DFT results

Formula; Symmetry; Case; Theory; Remark; Result
Si2CGe; R3m; neutral germanium-site vacancy (site 2 of 2), 32-atom supercell; GFN1-xTB (tight binding); doubtful: the average over energy may be far from the value at the Fermi level itself, and can even change the other way; DOS near EF (about ±0.4 eV) 0.224 states/eV per atom
Ge5C; I-4m2; -; GFN1-xTB (tight binding); -; DOS near EF (about ±0.4 eV) 0.091 states/eV per atom
HfNbS4; P-3m1; nitrogen atom occupying a sulfur lattice site (next to 3 Hf), N doping level: 25%; PBE; -; DOS near EF (about ±0.4 eV) 0.578 states/eV per atom
TiNiSi2; Pmmn; neutral titanium-site vacancy, 32-atom supercell; PBEsol; -; DOS near EF (about ±0.4 eV) 0.468 states/eV per atom
WSn3S8; R-3m; -; PBE; -; "DOS near EF (about ±0.4 eV) 0.395 states/eV per atom; arithmetic mean of the Voigt and Reuss shear moduli 21.10 GPa; Young's modulus E in the Hill approximation 52.55 GPa; elastic stiffness c11 54.89 GPa; elastic stiffness c12 20.06 GPa; elastic stiffness c13 17.92 GPa"
NiCu2Al; P2/m; gold atom occupying a copper lattice site (next to 2 Al, 6 Cu and 4 Ni), with 6.25% gold and +3.6% equibiaxial strain parallel to (010) in the ordered crystal's frame; PBEsol; -; DOS near EF (about ±0.4 eV) 0.451 states/eV per atom
half-Heusler CdCuSb; -; neutral cadmium antisite on the copper site, 24-atom supercell; PBEsol; doubtful: the k-mesh, or the interpolation on it, may be too coarse; DOS near EF (about ±0.4 eV) 0.278 states/eV per atom
SnSiGe2; R3m; boron atom occupying a silicon lattice site, site fraction 1/7; optB86b-vdW; -; DOS near EF (about ±0.4 eV) 0.125 states/eV per atom
germanium carbide; C2; gallium atom occupying a germanium lattice site (site 1 of 3), site fraction 1/15; PBE; -; DOS near EF (about ±0.4 eV) 0.260 states/eV per atom
Ti7WC4; R3m; -; PBE; -; DOS near EF (about ±0.4 eV) 0.639 states/eV per atom
Nb2CAs MAX phase; P63/mmc; -; LAK; -; DOS near EF (about ±0.4 eV) 0.329 states/eV per atom
CoNiSi4; R-3m; neutral nickel-site vacancy, 24-atom supercell; LDA; -; DOS near EF (about ±0.4 eV) 0.257 states/eV per atom
palladium disulfide; Pbca; gold atom occupying a palladium lattice site, Au doping level: 12.5%; PBE+D3(BJ); doubtful; DOS near EF (about ±0.4 eV) 0.316 states/eV per atom
Co3PdSi4; R3; neutral palladium antisite on the silicon site (next to 6 Co, 1 Pd and 6 Si), 32-atom supercell; LDA; doubtful: the average over energy may be far from the value at the Fermi level itself, and can even change the other way; DOS near EF (about ±0.4 eV) 0.368 states/eV per atom
VMoB4; Pmmm; niobium atom occupying a vanadium lattice site, site fraction 1/4; r2SCAN+SOC; -; DOS near EF (about ±0.4 eV) 0.429 states/eV per atom
HfZr2N3; P-3m1; Nb substituting for Zr (site 1 of 2), 8.33% Nb; PBE; -; DOS near EF (about ±0.4 eV) 0.278 states/eV per atom
NbWS3Se; P3m1; neutral selenium antisite on the sulfur site (site 1 of 3), 24-atom supercell; PBE+D3(BJ); -; DOS near EF (about ±0.4 eV) 0.377 states/eV per atom
Nb2CIn MAX phase; P63/mmc; W substituting for Nb, 1 in 16; WC; -; DOS near EF (about ±0.4 eV) 0.454 states/eV per atom
LuNi2 Laves phase; -; scandium atom occupying a lutetium lattice site, Sc doping level: 25%; r2SCAN; -; DOS near EF (about ±0.4 eV) 0.702 states/eV per atom
NaLiHg; P-6m2; silver atom occupying a lithium lattice site, site fraction 1/12; PBEsol; -; DOS near EF (about ±0.4 eV) 0.451 states/eV per atom
BC8 germanium; -; substitutional gallium dopant, site fraction 1/32; optB86b-vdW; -; DOS near EF (about ±0.4 eV) 0.169 states/eV per atom
Cu2NF; P-4m2; oxygen atom occupying a fluorine lattice site, O doping level: 25%; r2SCAN; -; DOS near EF (about ±0.4 eV) 0.351 states/eV per atom
Ga3Al3N5As; Cm; zinc atom occupying a gallium lattice site (site 3 of 3), Zn doping level: 16.7%; PBEsol; doubtful; DOS near EF (about ±0.4 eV) 0.024 states/eV per atom
Ba2CuHgS4; P4/mmm; neutral mercury-site vacancy, 32-atom supercell; PBEsol; doubtful; DOS near EF (about ±0.4 eV) 0.314 states/eV per atom